Computed values

compound & space group & system & method & remark & result \\
\hline
Ni on the Sc site at the coincidence interface between Al3Sc(111) and O-terminated α-quartz SiO2(0001) & - & area per solute 0.87 nm², supercell with 3:4 surface cells, rotation angle 30°, in-plane strains in SiO2 of 1.7% and 1.7% & RPBE & not checked against measurements; an idealized interface, with no sites tried inside the SiO2; the partner has distorted; a lower structure may exist; the solute relaxes over 1 Å off that site & segregation energy from a substitutional site in bulk Al3Sc (negative if bound) (most stable site) -0.91 eV \\
glassy SiO2 of low density & - & reaction Si-O + NH3 → Si-NH2 + H-O of one molecule with one Si-O bond, site selected as typical, Si–O distance 1.63 Å, first shell of 4 O for the attacked Si and 2 Si for the leaving O, Si–O–Si = 127° & r²SCAN+rVV10 & not checked against measurements; the glass is a bond-switching model; other bonds change too & energy of the molecule beside the bond before it reacts (relative to the free gas and the empty glass) -0.54 eV \\
the aqueous cleavage of the Si-Ge bond of Si(OH)2F-GeH3 (a cluster model of SiGe) by HF & - & 3 further explicit waters, etchant at 1 mol/L, associative path & ωB97M-V/SMD//B3LYP-D4 & this method missed its lab check; ωB97M-V's barriers for Ge and SiGe are far above those from measured etch rates & gas-phase electronic part of the Gibbs energy barrier at 25 °C 91.9 kJ/mol; continuum solvation part of the Gibbs energy barrier at 25 °C -76.0 kJ/mol; zero-point part of the Gibbs energy barrier at 25 °C 1.4 kJ/mol; thermal enthalpy part of the Gibbs energy barrier at 25 °C 3.9 kJ/mol; entropic (-TΔS) part of the Gibbs energy barrier at 25 °C 37.6 kJ/mol \\
c-CeO2(111) (fluorite, Fm-3m, free-standing slab, 5 cation layers) & - & after adsorption of 5 HF per 51 Å² on each of the two surfaces & LDA on r²SCAN+rVV10 geometries & not checked against measurements & surface energy (mean of both faces, relative to the crystal and free HF at 0 K) -1.3 J/m2; energy relative to the bulk cubic (fluorite, Fm-3m) phase and free HF at 0 K -422.1 meV per cation; energy change from the bare film (per HF taken up, negative if favorable) -1.493 eV \\
amorphous ternary oxide containing indium and gallium in a mole ratio of 1 to 2 & - & Ga atom (neighbours O at 1.78, 1.82 and 1.88 Å; H at 1.67 Å; nearest metal Ga at 2.93 Å; 1.67 Å from the defect) at an O vacancy holding one H (charge +1; as H on metal; the missing O was bonded to 2 Ga; nearest metals Ga at 1.8 Å, Ga at 2.0 Å, Ga at 2.7 Å, In at 3.3 Å and In at 3.6 Å) & HSE06 on r²SCAN geometries & such values missed their lab check; a learned potential made the glass & quadrupole coupling C_Q of ⁷¹Ga 27.5 MHz; field-gradient asymmetry η 0.87 \\
diffusion of the pair of substitutional Al and a vacancy on Ti sites along the (011) twin boundary in C54 TiSi2 & - & conventional cell with a the shortest and c the longest edge & PBEsol & not checked against measurements; a path might leave an antisite behind & migration barrier (along [100]) 4.01 eV; migration barrier in the easiest direction minus the bulk's -1.27 eV; migration barrier in the easiest direction minus the bulk's, plus the segregation energy -2.19 eV \\
Al substituting for Hf at the (-111) twin boundary in monoclinic HfO2 & - & substituting for Hf 0.8 Å from the boundary plane, charge -1, one solute atom per 1.32 nm² & r2SCAN & not checked against measurements; no finite-size charge correction; the two grains differ in potential & segregation energy from a substitutional site in bulk HfO2 (negative if bound) -0.60 eV \\
NTi2 & P4_2/mnm & Cr in solid solution, chemical potentials bounded by the elemental phases or spontaneous vacancy formation, competing compounds not considered & RPBE on r²SCAN geometries & not checked against measurements; this route is in doubt & equilibrium activation energy of diffusion as an interstitial, from its most stable site (Ti-rich) 3.25 eV; equilibrium activation energy of diffusion as an interstitial, from its most stable site (N-rich) 5.03 eV \\
4H-CSi & - & phosphorus-on-silicon substitution paired with a sulfur-on-carbon substitution, most favourable atomic arrangement for each defect charge & DD-r²SCAN & the pair may not be bound; not checked against measurements & relaxation volume (charge +3, Fermi level at the valence band top) 7.7 Å³; relaxation volume (charge +3, Fermi level at the conduction band bottom) 9.2 Å³; slope of the formation energy with tensile biaxial strain in the (001) plane (charge +3, Fermi level at the valence band top) -317 meV/%; slope of the formation energy with tensile strain under uniaxial stress along [100] (charge +3, Fermi level at the valence band top, minimum over orientations) -131 meV/%; slope of the formation energy with tensile strain under uniaxial stress along [100] (charge +3, Fermi level at the valence band top, maximum over orientations) -117 meV/% \\
amorphous multicomponent oxide with In, Ga and Zn cations in a mole ratio of 10:1:1 & - & In atom (bonded to 5 O; 3.48 Å from the defect) at an O vacancy holding one H (charge -1; as H on metal; the missing O was bonded to 3 In and 1 Zn; nearest metals In at 2.1 Å, In at 2.1 Å, Zn at 2.2 Å, In at 2.6 Å and Zn at 3.7 Å) & r2SCAN & such values missed their lab check, which had only other elements; a learned potential made the glass; it may ionize in a larger cell; metals trap two of the electrons, and in HSE06 such forms are almost never as stable as charge +1 & quadrupole coupling C_Q of ¹¹⁵In -166 MHz; field-gradient asymmetry η 0.85 \\
OH- and H-passivated Si(100)-2×1 (one of each per dimer, OH lining one side of the row and H the other) & - & C atom (in C12H31MoN4; bonded to 3 H and C; one of 6 alike) of reacted Mo(NtBu)2(NMe2)2 (turned into C12H31MoN4 (with H from the slab, on O)), 0.42 nm⁻² coverage & PBEsol ΔSCF on r²SCAN+rVV10 geometries & not checked against measurements; the surface is metastable, as it has a lower form; other products may be lower & core-level C 1s binding-energy shift (relative to C bonded to 3 H and C in gaseous Mo(NtBu)2(NMe2)2) -0.28 eV \\
amorphous Ga-Zn oxide (Ga:Zn = 1:5) & - & O atom (bonded to 4 Zn at 1.96 to 2.00 Å) (the higher in coupling of 2 such), defect-free, quenched sample 4 & HSE06 on r²SCAN geometries & such values missed their lab check; a learned potential made the glass; the sign means little, as η is near 1 & quadrupole coupling C_Q of ¹⁷O -1.64 MHz \\
dissociation of adsorbed CH3CH2CH2CH3 into adsorbed CH3CH2CH2CH2 and H on the Al/Ru-terminated RuAl(110) surface & - & - & r²SCAN+rVV10//rev-vdW-DF2 & not checked against measurements; the slab's lower magnetic state isn't used & reaction energy (each species adsorbed separately) -0.36 eV \\
Al/W co-doped tetragonal HfO2 (P42/nmc) with 6.25% Al and 3.12% W on the cation sites & - & zero pressure, one Hf29Al2WO64 SQS & r2SCAN & the same calculation in r2SCAN+rVV10 missed its lab check; the tetragonal cell is distorted, and is tetragonal only on average & mean static permittivity (at fixed strain) 24.3; lowest principal static permittivity (at fixed strain) 16.4; middle principal static permittivity (at fixed strain) 26.3; highest principal static permittivity (at fixed strain) 30.4 \\
product complex of the gas-phase protolysis TaH2Cp2Cl + HCl → TaHCp2Cl2 + H2 & - & spin-zero state & ωB97M-V//ωB97X-D3(BJ) & not checked against measurements & enthalpy at 298 K relative to the separated reactants -77.0 kJ/mol \\
NW & Pm-3m & rhodium-on-tungsten substitution, chemical potentials bounded by the elemental phases or spontaneous vacancy formation, competing compounds not considered & r2SCAN & not checked against measurements & solution energy (W-rich, Rh from bulk Rh) 2.02 eV; solution energy (N-rich, Rh from bulk Rh) 1.06 eV \\
MgSe4Zn3 & P-43m & arsenic-on-selenium substitution, atomically ordered alloy & r²SCAN with HSE06 band edges & a further charge may be stable; this method missed its lab check & lowest stable charge -1 e \\
baddeleyite (O2Zr) & - & molybdenum-on-zirconium substitution, charge 0, spin 1, about C1 symmetry, nucleus: Zr with 7 O at 2.06 to 2.26 Å, 3.45 Å from the atom with the most spin & r²SCAN on HSE06 geometries & not checked against measurements & quadrupole coupling eQVzz/h of ⁹¹Zr -22.0 MHz \\
SiO2/4H-SiC (polar faces) & - & Si atom (bonded to 3 O at 1.60 to 1.66 Å and 1 C at 2.03 Å; 1.2 Å from the defect's centre; 1.1 Å into the amorphous SiO2 from the interface at the C face (000-1) of 4H-SiC) at an O vacancy (charge 0; 0.7 Å into the amorphous SiO2 from the interface at the C face (000-1) of 4H-SiC) in a stack & PBEsol ΔSCF on HSE06 geometries & atoms' shifts narrowly missed their lab check; one small model of the interface; the frozen core made Si's shifts 12% too large in test molecules; includes this model's interface dipole & core-level Si 2p binding-energy shift (relative to the mean line inside the 4H-SiC without the defect) 1.84 eV; initial-state part of the Si 2p shift (relative to the mean line inside the 4H-SiC without the defect) 1.14 eV; final-state (screening) part of the Si 2p shift (relative to the mean line inside the 4H-SiC without the defect) 0.70 eV \\
SnSSe/SnS2 van der Waals bilayer sliding from AbC AbC to AbC BcA stacking, upper SnSSe layer with Se facing SnS2, S facing vacuum and Sn in between & - & bottom-up stacking notation, uppercase anions, strained into a commensurate 1×1 cell & r²SCAN+rVV10 & not checked against measurements & lattice constant 3.694 Å; biaxial strain of the SnS2 layer 1.07 %; biaxial strain of the SnSSe (Se-Sn-S from the bottom) layer -1.12 %; magnitude of the electrostatic potential step across a lone SnSSe layer on this lattice 0.303 V; change in the electrostatic potential step (vacuum above minus below) -41.5 mV; switchable 2D polarization (half the magnitude of the change in the vertical dipole per area) 0.184 pC/m \\
(V_N + S) near the interface of polar-oriented GaN with overlying SiO2 & - & interface 1 (SiO2 on Ga-polar GaN(0001)), 1.3 Å into the GaN & r2SCAN & one site in one model; the defect moves or rebonds away from this site; not checked against measurements & binding energy (positive if bound) relative to a free S atom (charge +1 before and after) 5.15 eV \\
amorphous multicomponent oxide with In, Ga and Zn cations in a mole ratio of 3:1:1 & - & O atom (bonded to 3 In and 1 Zn; to 3 In without the defect; 2.22 Å from the defect) at an O vacancy with one H 3.9 Å away (charge +1; as H on metal; the missing O was bonded to 1 In and 3 Zn; the metals nearest to the vacant site are Zn at 2.0 Å, Zn at 2.1 Å, Zn at 2.4 Å, In at 2.5 Å and In at 3.0 Å) & HSE06 on r²SCAN geometries & such values missed their lab check; a learned potential made the glass & quadrupole coupling C_Q of ¹⁷O 2.68 MHz \\
reaction Cu(acac)2(g) + 3 Al(C2H5)3(g) → CuAl(s) + 2 Al(C2H5)2(acac)(g) + 5 C2H4(g) + 5/2 H2(g) & - & acac: acetylacetonate & ωB97M(2) with measured sublimation enthalpies and rev-vdW-DF2's formation energy of the solid & the same calculation in ωB97M-V missed its lab check & reaction enthalpy at 298 K -1.56 eV \\
reactant complex of the gas-phase protolysis Cu(hfac)(cod) + CH3OH → Cu(CH3O)(cod) + Hhfac & - & singlet; Hhfac: hexafluoroacetylacetone (enol), cod: 1,5-cyclooctadiene, hfac: hexafluoroacetylacetonate & PBE0-D3(BJ)//ωB97X-D3(BJ) & not checked against measurements & enthalpy at 298 K relative to the separated reactants -30.7 kJ/mol \\
uncharged 180° domain wall in an NbOI2-type monolayer of NbOClI (Cl and I on alternate bridges, with the metals paired across Cl) & - & started between two pairs of chains, two walls per 2 cells & r²SCAN+rVV10 & not checked against measurements; the wall may be at a saddle, and functionals differ widely & wall energy (negative if stripes are preferred) -0.02 meV/Å; peak polar displacement between the walls as a share of the uniform layer's 0.99 \\
hydroxylated α-Al2O3(0001), with 15.3 bridging OH per nm² & - & reaction O-H* + AlHMe2 → O-AlMe2* + H2 (first ligand exchange), 1.37 nm² cell & r²SCAN+rVV10 & other bonds change too & H-H distance at the transition state (a bond that the reaction forms) 1.06 Å; Al-O distance at the transition state (a bond that the reaction forms) 1.77 Å; O-H distance at the transition state (a bond that the reaction breaks) 1.18 Å; Al-H distance at the transition state (a bond that the reaction breaks) 1.77 Å; lower bound on the transition state's imaginary frequency 253 cm-1 \\
bilayer WSSe in AbA/AbA stacking with the S planes facing (bottom layer Se-W-S, top layer S-W-Se, read upward) & - & under 4 GPa of vertical compressive stress, atomic planes lettered upward, capitals mark anions & optB86b-vdW & not checked against measurements; sensitive to the choice of valence shells & energy (enthalpy) relative to AbA BcB stacking 204.28 meV per unit cell; interlayer spacing between the facing atomic planes 3.275 Å \\
InGaZnO4 (amorphous, low density, 4.75 g/cm³) & - & O atom (neighbours In at 2.08 Å (which has 4 O), In at 2.09 Å (5 O), In at 2.13 Å (3 O); 2.43 Å from the defect) at an O vacancy (charge 0; the missing O was bonded to 2 In and 1 Ga; nearest metals In at 1.5 Å, Ga at 1.7 Å, Zn at 2.5 Å, In at 2.7 Å and Ga at 3.0 Å), broadening of 1 eV, energy axis shifted so the ZnO peak matches experiment & LAK with a full core hole on r²SCAN geometries & such values missed their lab check; a learned potential made the glass; includes a lasting rearrangement of the glass & onset of the O K-edge absorption (where the cross-section reaches 0.25 Mb) 531.31 eV; centroid of the O K-edge absorption (over 528 to 548 eV) 538.08 eV; peak energy of the O K-edge absorption (1st of 4 peaks) 532.7 eV; peak energy of the O K-edge absorption (2nd of 4 peaks) 537.0 eV; peak energy of the O K-edge absorption (3rd of 4 peaks) 538.9 eV; peak energy of the O K-edge absorption (4th of 4 peaks) 545.1 eV \\
H3O⁺-assisted hydrolysis of SiF3–OSi(OH)3 (a cluster mimicking SiO2) at the Si–O bond in water & - & 1 additional explicit water molecule(s), etchant 1 mol/L, associative pathway & PBE0-D3(BJ)/SMD//B3LYP-D4 & this method missed its lab check; the change with temperature is unreliable; a lower path may exist; with so few waters the barrier may be far off & log10 of the Eyring rate per bond in s⁻¹ (80 °C, 1 mol/L of etchant) -4.3; log10 of the Eyring rate per bond in s⁻¹ (160 °C, 1 mol/L of etchant) -2.8 \\
Sn(NMe2)4 adsorbed on hydroxylated wurtzite ZnO(0001), with 5.6 bridging OH per nm² & - & coverage 0.92 per nm², intact & RPBE-D3//r²SCAN+rVV10 & not checked against measurements; the slab has an unscreened polarization field; a bond of the surface opens & adsorption energy (negative if bound) -2.76 eV \\
hydroxylated MgO(111), with 13.1 bridging OH per nm² & - & band of the O-H stretch of weakly hydrogen-bonded OH bonded to three Mg (2 modes per cell) at the reacting site after the step O-H* + Hf(NMe2)4 → O-Hf(NMe2)3* + HNMe2, 0.9 nm² cell & PBEsol & such values missed their lab check in r2SCAN+rVV10; the product may have lower forms & harmonic wavenumber (intensity-weighted mean) 3766 cm-1 \\
Pt_5 on β-Si3N4(10-10) (4.5 NH2 nm⁻² and 4.5 NH nm⁻²) & - & most favorable adsorption geometry found, cluster unreacted with the surface & PBEsol & the same calculation in r2SCAN+rVV10 missed its lab check; may include a change of the surface itself; a lower flat form between the capping groups may have been missed; the flat form isn't level & energy per atom relative to the bulk metal 1.88 eV; energy to split into adsorbed clusters of 3 and 2 atoms 2.46 eV \\